Calculated properties

r²SCAN gives an O atom (neighbours Ga at 1.85 Å (which has 5 O), Zn at 1.88 Å (4 O), In at 2.09 Å (5 O); 2.77 Å from the defect) at an O vacancy holding one H (charge -1; as H on metal; the missing O was bonded to 2 In and 1 Ga; nearest metals Ga at 1.9 Å, In at 2.0 Å, In at 2.2 Å, Zn at 3.3 Å and Zn at 3.4 Å) in low-density a-InGaZnO4 (ρ = 4.75 g/cm³) (remark: not checked against measurements; a learned potential made the glass; the structure isn't a minimum in HSE06; metals trap two of the electrons, and in HSE06 such forms are almost never as stable as charge +1; without the cell's charged background, about 0.2 eV higher per unit of positive charge; with the core hole its sign may differ) an O 1s XPS binding energy shift (initial-state approximation) referenced to the mean of all O sites in the defect-free film of -0.67 eV and a defect-induced initial-state shift in the O 1s binding energy of the same atom of -1.28 eV.